DFT results

| Formula | Symmetry | System | Method | Remark | Result | experimental value |
|---|---|---|---|---|---|---|
| HgZnSe₂ | P6₃mc | - | MACE-MPA-0+D3(BJ) (machine-learned potential) | - | shear modulus (VRH average) 15.00 GPa; Young's modulus E in the Hill approximation 41.14 GPa; elastic stiffness coefficient c11 71.72 GPa; elastic stiffness coefficient c12 44.60 GPa; elastic stiffness coefficient c13 38.14 GPa; elastic stiffness coefficient c33 95.69 GPa | - |
| SnGe₃Se₄ | - | sheet, -0.8% biaxial strain in its plane | HSE06@PBE | doubtful | ionisation energy 4.51 eV | - |
| La₇Pd₃ | P6₃mc | - | PBE | - | unit-cell edge length a 10.40 angstrom; c-axis length 6.600 angstrom; ρ_calc 6.932 g/cm³; mean nearest-neighbour distance 2.995 angstrom | - |
| HfCo₂NiSi₄ | Pm | on the lattice of HfCo2PdSi4 | PBE | - | mean nearest-neighbour distance 2.379 angstrom; average distance from the Ni site to its 13 nearest neighbors 2.830 angstrom | - |
| zincblende AlP | - | +2% biaxial strain in the (001) plane, other dimensions held | PBEsol | without LO-TO splitting | highest optical phonon frequency at Γ 416 cm-1 | unstrained AlP (zincblende, F-43m): zone-centre TO phonon 439.4 cm⁻¹ (single crystal) |
| HfZrO₄ | P4̄m2 | - | revPBE | - | theoretical electronic band gap 4.32 eV | - |
| Sc3GaN4 | R-3m | - | PBE | - | hole eff. mass (directional harmonic avg.) 0.682 mₑ; shear modulus (VRH average) 113.5 GPa; Young's modulus E in the Hill approximation 286.2 GPa; elastic stiffness coefficient c11 395.1 GPa; elastic stiffness coefficient c12 119.6 GPa | - |
| ScAlN₂ | P6̄m2 | on the lattice of InAlN2 | PBEsol | - | hole eff. mass (directional harmonic avg.) 0.310 mₑ | - |